a single Cu atom adsorbed at the B step edge (triangular microfacet) of Ir(111) was studied in transition-state theory on RPBE with r²SCAN+rVV10's prefactor (remark: the same calculation in r2SCAN+rVV10 missed its lab check on barriers), where its step-down hop rate per path at 25 °C equals 6.6e+06 s⁻¹, its step-down hop rate per path at 100 °C equals 8.5e+07 s⁻¹, its step-down hop rate per path at 250 °C equals 1.6e+09 s⁻¹ and its step-down hop rate per path at 400 °C equals 8e+09 s⁻¹.

a lone Ni adatom at a square-microfaceted A step on Ru(0001) was studied in transition-state theory on PBEsol (remark: the same calculation in r2SCAN+rVV10 missed its lab check on barriers), where its step-down hop rate per path at 25 °C equals 4.1 s⁻¹, its step-down hop rate per path at 100 °C equals 1000 s⁻¹, its step-down hop rate per path at 250 °C equals 520000 s⁻¹ and its step-down hop rate per path at 400 °C equals 1.7e+07 s⁻¹.

a single Mn adatom at a close-packed step of Cu(100) was studied in transition-state theory on PBEsol with r²SCAN+rVV10's prefactor (remark: the same calculation in r2SCAN+rVV10 missed its lab check on barriers), where its step-down hop rate per path at 25 °C equals 0.021 s⁻¹, its step-down hop rate per path at 100 °C equals 15 s⁻¹, its step-down hop rate per path at 250 °C equals 29000 s⁻¹ and its step-down hop rate per path at 400 °C equals 1.9e+06 s⁻¹.

Within transition-state theory on RPBE with PBEsol's prefactor, a single Rh adatom at an Sb-substituted A-type step of Rh(111), with every second edge atom replaced by Sb (remark: the same calculation in r2SCAN+rVV10 missed its lab check on barriers; the adatom is metastable, as it's lower once it enters or rearranges the surface; the added element's arrangement is assumed) is found to have a step-down hop rate per path at 25 °C of 0.38 s⁻¹, a step-down hop rate per path at 100 °C of 140 s⁻¹, a step-down hop rate per path at 250 °C of 130000 s⁻¹ and a step-down hop rate per path at 400 °C of 5.5e+06 s⁻¹.

a single Mo adatom at a close-packed Mo(110) step with Ag occupying half of the edge sites in alternation was studied in transition-state theory on r²SCAN+rVV10 (remark: this method missed its lab check on barriers; the adatom is metastable, as it's lower once it enters or rearranges the surface; the slab's magnetism may be an artefact; the added element's arrangement is assumed), where its step-down hop rate per path at 25 °C equals 5.3e-21 s⁻¹, its step-down hop rate per path at 100 °C equals 2.4e-14 s⁻¹, its step-down hop rate per path at 250 °C equals 9.7e-07 s⁻¹ and its step-down hop rate per path at 400 °C equals 0.016 s⁻¹.

a single Ta atom adsorbed at a close-packed step of W(110) was studied in transition-state theory on PBEsol with r²SCAN+rVV10's prefactor (remark: the same calculation in r2SCAN+rVV10 missed its lab check on barriers), where its step-down hop rate per path at 25 °C equals 1.3e-23 s⁻¹, its step-down hop rate per path at 100 °C equals 1.6e-16 s⁻¹, its step-down hop rate per path at 250 °C equals 2e-08 s⁻¹ and its step-down hop rate per path at 400 °C equals 0.00062 s⁻¹.

Within transition-state theory on r²SCAN+rVV10 with RPBE's prefactor, a single Ta adatom at an A step (with a square microfacet) of Co(0001) (remark: this method missed its lab check on barriers) is found to have a step-down hop rate per path at 25 °C of 3.4e-09 s⁻¹, a step-down hop rate per path at 100 °C of 4.9e-05 s⁻¹, a step-down hop rate per path at 250 °C of 2.8 s⁻¹ and a step-down hop rate per path at 400 °C of 1200 s⁻¹.

Within transition-state theory on r²SCAN+rVV10 with PBEsol's prefactor, a lone Al adatom at a square-microfaceted A step on Pt(111) (remark: this method missed its lab check on barriers; the slab's magnetism may be an artefact) is found to have a step-down hop rate per path at 25 °C of 32000 s⁻¹, a step-down hop rate per path at 100 °C of 1.4e+06 s⁻¹, a step-down hop rate per path at 250 °C of 1.1e+08 s⁻¹ and a step-down hop rate per path at 400 °C of 1.2e+09 s⁻¹.

Within transition-state theory on r²SCAN+rVV10 with PBEsol's prefactor, a single Mo atom adsorbed at a close-packed step of Ta(110) (remark: this method missed its lab check on barriers; the program warned about an electronic state; the slab's magnetism may be an artefact) is found to have a step-down hop rate per path at 25 °C of 8.4e-25 s⁻¹, a step-down hop rate per path at 100 °C of 1.8e-17 s⁻¹, a step-down hop rate per path at 250 °C of 4.3e-09 s⁻¹ and a step-down hop rate per path at 400 °C of 0.00019 s⁻¹.

Within transition-state theory on r²SCAN+rVV10, a single Al adatom at an Si-substituted A-type step of Al(111), with every second edge atom replaced by Si (remark: this method missed its lab check on barriers; the adatom is metastable, as it's lower once it enters or rearranges the surface; the added element's arrangement is assumed) is found to have a step-down hop rate per path at 25 °C of 6.6e+06 s⁻¹, a step-down hop rate per path at 100 °C of 1.1e+08 s⁻¹, a step-down hop rate per path at 250 °C of 2.7e+09 s⁻¹ and a step-down hop rate per path at 400 °C of 1.6e+10 s⁻¹.